[PBEsol+D3] MgCd2SSe2 (Cmc21): hole mass (harmonic mean over directions) = 0.374 m_e